Simulation summary

We ran DFT-r2SCAN on LiAgO2 (Imm2, orthorhombic) and found that its density is 4.94 g/cm³, its energy above competing phases is 74 meV/atom and its cohesive energy is 3.36 eV/atom.